Computed values

1. α-cristobalite SiO2(101) with trimethylsiloxy and OH coverages of 2.4 and 2.4 nm⁻², one impact of a neutral 25 eV Ar atom, incident along the normal, aimed at a point 0.1 Å from the highest Si atom, on a line that passes 0.87 Å from H 2.2 Å above the top and 1.28 Å from C 1.2 Å above the top, slab at 0 K: r2SCAN molecular dynamics (remark: the total energy wasn't well conserved; one trajectory, not a mean) kinetic energy of all atoms neither sputtered nor reflected at the end of the run (403 fs) 3.95 eV, ΔPE at the last time step (403 fs) 9.67 eV, cumulative energy removed by heat-bath damping at the end of the run (t = 403 fs) 9.65 eV
2. Ge(100)-(2×1) with Cl-saturated dimers (1 Cl on each dimer Ge), one impact of a neutral 50 eV Ar atom, incident along the normal, aimed at a point 0.1 Å from the middle of the widest gap between the top atoms, on a line that passes 0.09 Å from Ge 2.6 Å below the top and 1.91 Å from Ge 4.0 Å below the top, slab at 0 K: r2SCAN molecular dynamics (remark: the slab is thin for this impact; one trajectory, not a mean) kinetic energy of all atoms neither sputtered nor reflected at the end of the run (366 fs) 4.64 eV, ΔPE at the last time step (366 fs) 11.66 eV, cumulative energy removed by heat-bath damping at the end of the run (t = 366 fs) 4.21 eV
3. fluorinated monoclinic HfO2(-111), with 18.3 F per nm², one impact of a neutral 50 eV Kr atom, incident along the normal, aimed at a point 0.1 Å from the highest Hf atom, on a line that passes 0.54 Å from F 1.8 Å above the top and 0.10 Å from Hf at the top, slab at 0 K: r2SCAN molecular dynamics (remark: one trajectory, not a mean) kinetic energy of all atoms neither sputtered nor reflected at the end of the run (455 fs) 9.97 eV, ΔPE at the last time step (455 fs) 16.75 eV, cumulative energy removed by heat-bath damping at the end of the run (t = 455 fs) 18.26 eV
4. bare TiN(100), one impact of a neutral 50 eV Ar atom, incident along the normal, on a line that passes 0.63 Å from N at the top and 1.49 Å from Ti 0.2 Å below the top, slab at 0 K: r2SCAN molecular dynamics (remark: one trajectory, not a mean) kinetic energy of all atoms neither sputtered nor reflected at the end of the run (401 fs) 9.93 eV, ΔPE at the last time step (401 fs) 9.47 eV, cumulative energy removed by heat-bath damping at the end of the run (t = 401 fs) 20.95 eV